When the Σ25 (534)[11-2] symmetric tilt grain boundary in rock-salt TiN is calculated with r²SCAN (remark: not checked against measurements), the separation energy per unit area with respect to the crystal's relaxed free surfaces is 3.90 J m-2 and the bulk cleavage energy on the grain boundary planes is 6.39 J m-2. When H2 adsorbed on a full inhibitor layer of acetic acid (bound by AcOH + OH* → C2H3O2* + H2O; 6.7 per nm²) on a-HfO₂ slab with 6.7 surface OH per nm² (supercell area of 1.19 nm²) is calculated with rev-vdW-DF2//r²SCAN+rVV10 (remark: r2SCAN+rVV10 missed its lab check on layers' densities and losses; one patch of a glass that a learned potential made), the molecular E_ads, negative for exothermic adsorption is -0.10 eV. When the reaction Si-C + NH3 → Si-NH2 + H-C of one molecule with one Si-C bond in amorphous SiOCN with 11 at.% H (Si₄₀O₄₀N₁₈C₁₀H₁₄ model) (lowest value found among bonds of this type) is calculated with rev-vdW-DF2 on r²SCAN+rVV10 geometries (remark: the same calculation in r2SCAN+rVV10 missed its lab check on reaction energies; the glass is a bond-switching model), the product-state energy with the free molecule plus empty glass as the zero of energy (negative = more stable) is -2.05 eV. We ran transition-state theory on HSE06-D3(BJ)//r²SCAN+rVV10 on the reaction O-[C4H12NSi]* + Ta(NMe2)5 → O-Ta(NMe2)4* + [C4H12NSi]NMe2 (Ta(NMe2)5 = pentakis(dimethylamido)tantalum) at a full inhibitor layer of bis(dimethylamino)dimethylsilane (bound by SiMe2(NMe2)2 + H* → SiC4H12N* + C2H7N; 2.1 per nm²) on amorphous SiO2 with 4.1 OH per nm² (1.45 nm² cell, gas at 10 Pa) (remark: not checked against measurements; a higher saddle may lie on the way; an unconfirmed saddle; one patch of a glass that a learned potential made; the slab has a lower form; with estimated vibrations) and found that its log10 of the rate constant from the adsorbed state in s⁻¹ at 250 °C is -25.2. We ran RPBE on interstitial F at the Σ3 (111)[11̄0] symmetric tilt grain boundary in CsCl-type NiAl (solute concentration per unit boundary area: 1.76 nm⁻²) (remark: not checked against measurements) and found that its energy of segregation from the same kind of site in bulk NiAl to the most stable site (negative if bound) is -1.35 eV. We ran r²SCAN+rVV10 on the reaction PH3(g) → PH2* + H* (dissociative adsorption) at the two atoms of one dimer (bare Si and bare Si) on adsorbate-free Si(001)-(2×1) with one P atom immediately below the reaction site (surface supercell of 2.36 nm²) (remark: not checked against measurements) and found that its reaction energy from separated reactants to product is -2.45 eV. When an O atom (bonded to 1 In, 1 Ga and 1 Zn; 2.52 Å from the defect) at interstitial H (charge -1; as H on metal; nearest metals In at 1.9 Å, Zn at 2.0 Å, In at 2.0 Å, Ga at 3.2 Å and In at 3.5 Å) in amorphous In-Ga-Zn oxide (In:Ga:Zn = 4:1:1) is calculated with r²SCAN (remark: not checked against measurements; a learned potential made the glass; usually not the lowest form at this charge; without the cell's charged background, about 0.2 eV higher per unit of positive charge; with the core hole its sign may differ), the O 1s XPS binding energy shift (initial-state approximation) referenced to the mean of all O sites in the defect-free film is -0.24 eV and the O 1s binding energy shift in the initial-state approximation, relative to the same atom without the defect is -0.28 eV. We ran HSE06 (partly with r²SCAN force constants) + T-matrix and Boltzmann transport on S on Si's site in diamond cubic Si in Fd-3m (charge +2, no free-carrier scattering, 1e20 defects/cm³) (remark: the same calculation in r2SCAN missed its lab check on dopants that give free carriers; from a small supercell, whose images affect the defect strongly) and found that its mean inverse phonon lifetime at 1 THz from the defect mass difference alone is 0.00052 ns⁻¹, its mean inverse phonon lifetime at 1.5 THz from the defect mass difference alone is 0.0029 ns⁻¹, its mean inverse phonon lifetime at 2 THz from the defect mass difference alone is 0.010 ns⁻¹, its mean inverse phonon lifetime at 3 THz from the defect mass difference alone is 0.087 ns⁻¹, its mean inverse phonon lifetime at 4 THz from the defect mass difference alone is 0.63 ns⁻¹ and its mean inverse phonon lifetime at 6 THz from the defect mass difference alone is 0.98 ns⁻¹.